Calculated properties

adsorbate-free Cu (111) facet, surface Cu atom (bonded to 9 Cu, and to O of the adsorbate; 0.1 Å above the adsorbate-free surface's top heavy atom; one of 2 alike) beside intact adsorbed Si(OMe)4, coverage 1.14 per nm²
functional: PBEsol ΔSCF on r2SCAN+rVV10 geometries
remark: its lab check passed, but had no case like this
Cu 2p3/2 binding energy (referenced to the Fermi level, calibrated to one measured line): 932.45 eV
E<sub>B</sub>(Cu 2p3/2) − E<sub>B</sub>(substrate Cu 2p3/2): -0.36 eV

bare (111) face of Cu<sub>2</sub>O, surface Cu atom (bonded to O; 2.8 Å below the adsorbate-free surface's top heavy atom) beside reacted Si2Cl6 (split into Cl4Si2 (on Cu and O) and 2 × Cl (on Cu)), coverage 0.81 per nm²
functional: HSE06 ΔSCF on r2SCAN+rVV10 geometries
remark: its lab check passed, but had no case like this; another termination may be more stable; the surface is metastable, as it has a lower form; its calibration, in a metal, may not carry over; other products may be lower; less sure, as electrons probably drifted into a level that the hole pulls down; less sure for a transition metal in a compound
Cu 2p3/2 BE (vs. E<sub>vac</sub> of the adsorbate-free surface, one-point calibration to experiment): 937.58 eV